Task: estimate the DFT (r2SCAN) result for AlScGa (P63/mmc, hexagonal) (cell parameters taken from MgScGa).
Answer: average nearest-neighbor distance ⟨d_NN⟩ 2.810 Å and average distance from the Al site to its 14 nearest neighbors 3.089 Å

Task: estimate the r2SCAN-L result for BaPdAs (P-6m2, hexagonal).
Answer: mean atomic volume 26.4 Å³/atom

Q: What does DFT (r2SCAN) give for Al5P2As2Sb (I-4m2)?
A: The directionally averaged hole effective mass (harmonic mean) is 0.405 m_e.

Q: What does DFT-PBEsol give for Zn3MoO6 (R3)?
A: The ε(0) is 28.7.

Q: What does DFT (r2SCAN) give for Rb2VMnF6 (Fm-3m, cubic)?
A: The ΔE_f is -3.05 eV per atom.

Task: estimate the MACE-MPA-0 (machine-learned potential) result for Mg2Zn3SSe4 (Cm).
Answer: mean atomic volume 24.3 Å³/atom

Q: What does vdW-DF2 give for HfZrS3Te (P3m1, trigonal)?
A: The mean atomic volume is 27.2 Å³/atom.

Task: estimate the vdW-DF3-opt2 result for KBaHgSb (F-43m, cubic).
Answer: single-crystal elastic constant C44 18.57 GPa, Poisson's ratio from the Hill-averaged bulk and shear moduli 0.243, polycrystalline P-wave velocity 2.836 km/s, speed of sound (shear waves, polycrystal) 1.653 km/s and Debye temperature derived from elastic moduli 167.3 K

Task: estimate the vdW-DF-cx result for LiVCoAl (F-43m, cubic) (biaxial ε_∥ = -2.4%, (001) plane) (remark: without LO-TO splitting).
Answer: maximum zone-center phonon frequency (no LO-TO splitting) 520 cm-1

Q: What does DFT (LDA) give for Nb2Ti3Ir (R-3m, rhombohedral)?
A: The DOS within ~0.2 eV of E_F is 1.006 states/eV per atom.

Q: What does DFT (r2SCAN) give for V2Al3 (C2/m, monoclinic)?
A: The DOS within ~0.2 eV of E_F is 0.341 states/eV per atom.

Task: estimate the r2SCAN+rVV10 result for BiSbSeTe2 (R-3m, rhombohedral) (remark: without LO-TO splitting).
Answer: maximum zone-center phonon frequency (no LO-TO splitting) 180 cm-1